First-principles data

formula, space group, functional, result
InTa3S6, P63/mcm, r2SCAN, shear modulus 27.0 GPa; Young's modulus 64.8 GPa; Poisson ratio 0.20; density 6.15 g/cm³; hydrostatic bulk modulus 22.3 GPa; universal anisotropy index 6.5
SnAl3La4, "Pmm2, No. 25", r2SCAN, shear modulus 27.9 GPa; Young's modulus 70.6 GPa; Poisson ratio 0.27; density 5.12 g/cm³; hydrostatic bulk modulus 50.2 GPa; universal anisotropy index 0.95
MoAgO3F, "P2_1/m, No. 11", r2SCAN, field gradient Vzz (Ag) -2.97 ×10²¹ V/m²; field gradient's asymmetry (Ag) 0.75; field gradient Vzz (Mo) 10.2 ×10²¹ V/m²; field gradient's asymmetry (Mo) 0.75; quadrupole coupling size (Mo) 5.41 MHz; highest NQR line (Mo) 1.49 MHz
IrCoV6, "Pm-3, No. 200", r2SCAN, quadrupole coupling size (Co) 0.964 MHz; highest NQR line (Co) 0.192 MHz
Al2FeHf, "Pnma, No. 62", r2SCAN, states at the Fermi level 0.42 per eV per atom
Sn2Zn2Y, "Cmcm, No. 63", r2SCAN, elastic constant (C44) 39.5 GPa; elastic constant (C55) 50.7 GPa; elastic constant (C66) 40.4 GPa
MgTaZn2, P4/mmm, r2SCAN, states at the Fermi level per eV per atom of its element (Ta 5d) 0.67; states at the Fermi level per eV per atom of its element (Zn 3d) 0.008
Ba2RhRuO6, C2/m, r2SCAN, net magnetic moment 0.30 μB per atom
In3AuSr2, "Fmmm, No. 69", r2SCAN, states at the Fermi level 0.40 per eV per atom
Pt3TiCa2Si4, "P-4m2, No. 115", r2SCAN, resistivity times mean free path along worst axis 55.7 ×10⁻¹⁶ Ω m²
Rh6Ga5Si, Immm, r2SCAN, states at the Fermi level per eV per atom of its element (Rh 4d) 0.39; states at the Fermi level per eV per atom of its element (Ga 4s) 0.068; states at the Fermi level per eV per atom of its element (Ga 4p) 0.15; states at the Fermi level per eV per atom of its element (Si 3p) 0.15
CoMn, "Pmm2, No. 25", r2SCAN, "electrons per atom (filled shells, Mn 3d) 5.7; band centre from the Fermi level (filled shells, Mn 3d) -2.90 eV; electrons per atom (filled shells, Co 3d) 7.8; band centre from the Fermi level (filled shells, Co 3d) -2.50 eV"